Calculated properties

Crystal  Space group  System  Method  Cubic forces at classical thermal displacements percent of harmonic  Four phonon percent of heat carrying phonons scattering  Tunnelling percent of conductivity
hexagonal BiCa₃N  P6₃/mmc, no. 194  calculated at 300 K  r2SCAN+rVV10  15  12  3